## NaCd2GaSe2S2 (space group Fmm2)
r2SCAN results
average high-frequency dielectric constant: 5.257
directionally averaged long-wavelength refractive index: 2.293

## cubic Ba₂AuP (barium gold phosphide) (space group Fm3̄m, No. 225), ε_biax = +0.75% in the (111) plane
r2SCAN results
computed smallest direct gap: 1.152 eV